DFT results

Mg2ZrTi(110) surface [P4mm], 6.3 Å thin film by r2SCAN meta-GGA => surface energy γ 1.4 J/m2
ZrTa2Ge6 [C222] by PET-MAD-S 1.6 (machine-learned potential) => compression modulus 128 GPa
Pt3Ni, slab model of the (100) surface, thickness ~8 Å, Co replacing the outermost Ni atoms by HSE06 hybrid DFT => computed E_gap 0.0 eV
Ge2As2Te5 [P-3m1] by rVV10 => computed largest energy gap near the Fermi level 0.314 eV, computed energy separation between the highest filled and lowest empty states 0.314 eV
TiRh5 [Cmmm], substitutional manganese on the titanium site, 1/6 substitution by HISS => DOS within ~0.4 eV of EF 0.607 states/eV per atom, degree of spin polarisation around EF 3.88 %, net spin magnetic moment per cell 2.068 μ_B, highest spin magnetic moment among all atomic sites 4.373 μ_B
Pt2Se3Te [C2/m] by rVV10 => DOS within ~0.4 eV of EF 0.339 states/eV per atom
A15 chromium, substitutional zirconium atom (12-fold site), 1/32 substitution by HSE06 hybrid DFT => DOS within ~0.4 eV of EF 0.517 states/eV per atom
V5Mo4Rh(101) surface [P4/mmm], 5.9 Å thin film by r2SCAN meta-GGA => surface energy γ 3.2 J/m2
HfTiCu [P4/mmm], substitutional tantalum on the hafnium site, 1/8 substitution by DFT (PBEsol) => DOS within ~0.4 eV of EF 0.776 states/eV per atom
MgZnSiO4 [Pmc2_1], substitutional silver on the magnesium site, 1/4 substitution by DD-r²SCANH (remark: doubtful) => computed largest energy gap near the Fermi level 3.197 eV
CsBiSTe [R3m] by r2SCAN meta-GGA => compression modulus 32 GPa
Ca6NiSb2(10-10) surface [P-62m], 7.1 Å thin film by MS-PBEl => WF 2.7 eV
LiSrZnF6 [P312], neutral Li interstitial, 27-atom cell by SOGGA11 => DOS within ~0.4 eV of EF 0.638 states/eV per atom
YClBr2 [C2/m], two-dimensional crystal, 2-layer-thick film by HSE06+D3(BJ) => EA 3.1 eV
fcc ruthenium by DFT (PBEsol) => DOS within ~0.2 eV of EF 1.048 states/eV per atom, mean Fermi speed 6.946 10⁵ m/s
PdAg2F5 [P-1], neutral fluorine vacancy (site 3 of 3), 32 atoms/cell by r2SCAN meta-GGA => mean radial shift ⟨Δr⟩ of the defect's first neighbours (negative if inward) -0.311 Å, maximum change in position of a host atom 0.710 Å
Rh2Co5RuNi4 [Cm] by SOGGA => net magnetization 1.1 μB per atom
τ-MnAl [P4/mmm], Pd substituting for Al, 1 in 16 by v2-sregTM => DOS within ~0.4 eV of EF 0.578 states/eV per atom, degree of spin polarisation around EF -37.53 %, net spin magnetic moment per cell 40.91 μ_B, highest spin magnetic moment among all atomic sites 2.636 μ_B
Ni4Al [Imma], (001) surface, 11.9 Å film by optPBE-vdW => net magnetization 0.2 μB per atom
B20 nickel monosilicide [P2_13], substitutional cobalt on the silicon site, 1/16 substitution by DFT-LDA (remark: doubtful: it includes the strain energy of another functional's geometry) => substitution energy -1.2 eV
Hg3ZnS4(010) surface [Cm], 6.1 Å thin film by HSE06 hybrid DFT => ionization potential 6.2 eV
Ga5Al2P4Sb3 [Cm], neutral antisite gallium on the phosphorus sublattice (site 1 of 4), 42 atoms/cell by DFT-LDA (remark: doubtful) => net spin magnetic moment per cell 0.108 μ_B, highest spin magnetic moment among all atomic sites 0.027 μ_B
HfTa2Nb2C5 [C2/m] by DFT (PBEsol) => lowest zone-centre optic mode frequency (negative when imaginary) 140.8 1/cm
ScPt4Al3(11-20) surface [R-3m], 10.7 Å thin film by HSE06 hybrid DFT => DOS within ~0.2 eV of EF 0.290 states/eV per atom